DFT results

LaCa5N4(100) surface (C2/m), 15.2 Å thick film
functional: DFT (PBEsol)
calculated VBM–CBM gap: 0.00 eV

PtTi(001) surface (Pnma), 8.2 Å thick film
functional: TM
electron work function: 4.02 eV